BeHgPbSe4 (No. 82)
functional: HSE06
m_e*: 0.11 m_0

ordered Al0.25Ga0.75Te0.75Se0.25 (No. 8)
functional: SOGGA11
remark: doubtful
m_e*: 0.50 m_0

Sr2ScIn3O8 (No. 166)
functional: r2SCAN+rVV10
m_e*: 0.33 m_0

Rb2InAsBr6 (No. 148)
functional: r²SCAN
m_e*: 0.08 m_0

Ba2BiTaO6 (C2/m), -4.5% uniaxial strain along [010]
functional: PBEsol
m_e*: 0.47 m_0

C8H12N4 (No. 2), +1.2% axial strain in the [001] direction
functional: vdW-DF-cx
remark: doubtful
m_e*: 4.91 m_0

ordered Ba0.5Sr0.5PtO3 (No. 156)
functional: LDA
m_e*: 2.56 m_0

tin telluride, 2D form
functional: r²SCAN
m_e*: 0.09 m_0